Calculated properties

Formula, Space group, Case, Functional, Electron affinity [eV]
monoclinic K2HgTe2 (010), "C2/m, No. 12", 7.0 Å film, LDA, 3.33